Simulation summary

[HSE06] SnVSbO6 (P42nm), (110) face, terminated by 3 O over Sn2V2Sb2O6, from the bulk band edges: conduction band minimum below the vacuum level = 4.68 eV
[r2SCAN+U+rVV10] Mn3VCl8 (R-3m): energy of exfoliation = 12.7 meV Å⁻², layer exfoliation energy (ΔE_exf) = 49 meV per atom, ionization potential (IP) of the isolated layer = 6.28 eV, monolayer EA = 3.20 eV
[r²SCAN] SrAu5 (P6/mmm), (10-10) surface, ending in half a plane of Au over Au: work function φ = 4.62 eV
[r2SCAN with HSE06 band edges] Ba3(AsO4)2 (barium orthoarsenate) (R-3m), Cl(O), 6c position, (x, y, z) = (0, 0, 0.33) (remark: further charges may be stable): (+/−) charge transition level above the VBM = 3.60 eV, (+/−) charge transition level below the CBM = 2.68 eV
[r2SCAN with HSE06 band edges] Cu2AlBSe4 (I-4), Va(Al), in the growth limit that most favours this defect (remark: further charges may be stable): charge-state -3 formation energy (EF at the VB maximum) = 4.28 eV
[HSE06] wurtzite gallium(III) nitride (P63mc), nearest-neighbor F(i)–Si(Ga) pair (remark: F_i can rearrange into a lower defect): association energy (Fermi level in the middle of the gap, positive = bound) = 0.48 eV, association energy (Fermi level at the conduction band minimum, positive = bound) = 0.48 eV, association energy (neutral defects, positive = bound) = 3.01 eV
[HSE06] monoclinic lanthanum scandium borate (C2/c), (10-2) face, terminated by half a plane of B4O12 over LaSc3, from the bulk band edges: IP = 8.46 eV
[r²SCAN] YAP (yttrium orthoaluminate), Va(Y)^{0}, Y-rich limit: E_f = 13.98 eV